Compound, Method, Remark, Result
surface-bound CH₃N(CH₂)CCH₂ on silicon-terminated NiSi₂(111), rev-vdW-DF2, -, q_ads (Bader) -1.88 e; work function change upon adsorption at one adsorbate per 1.15 nm² -0.54 eV; highest adsorbate normal-mode frequency (harmonic approximation) 3015 cm-1
SiCl3 adsorbed on Si-terminated tetragonal MoSi2(112), rev-vdW-DF2, "some starts fell apart, so it may be short-lived", q_ads (Bader) -0.30 e; work function change upon adsorption at one adsorbate per 1.24 nm² 0.45 eV; highest adsorbate normal-mode frequency (harmonic approximation) 539 cm-1
cyclo-CCHCH₂CHCHCHCH₂CH adsorbed on Rh(111), rev-vdW-DF2, -, q_ads (Bader) -0.32 e; work function change upon adsorption at one adsorbate per 1.01 nm² -1.10 eV; highest adsorbate normal-mode frequency (harmonic approximation) 2990 cm-1
IrH* on Si-terminated IrSi(011) (setting with b < a < c), rev-vdW-DF2, -, q_ads (Bader) -0.89 e; work function change upon adsorption at one adsorbate per 1.57 nm² 0.07 eV; highest adsorbate normal-mode frequency (harmonic approximation) 2032 cm-1